Simulation summary

- Ti3WIn2 (P4/mmm): PET-MAD-S 1.6 (machine-learned potential) formation energy -0.17 eV per atom
- Au2CuZn4 (R-3m): PBEsol formation energy -0.15 eV per atom
- Nb2Ti2CN2 (Imm2): r2SCAN+SOC formation energy -1.24 eV per atom
- MgCu2GeTe4 (I-42m): revTPSS (remark: doubtful: it includes the strain energy of another functional's geometry) formation energy -0.21 eV per atom
- Ba2Sr2AsSbBr2 (P2/m): r2SCAN+D3(BJ)-ATM formation energy -1.86 eV per atom
- Ta2Mo2CN3 (Pm): rMS-RPBEl (remark: doubtful: it includes the strain energy of another functional's geometry) formation energy -0.56 eV per atom
- BaSrAu4Ag2Zn4 (C2/m): r²SCAN formation energy -0.44 eV per atom
- BaSr2CaSe4 (Cmmm): PET-OMat-S+D3(BJ) (machine-learned potential) formation energy -2.08 eV per atom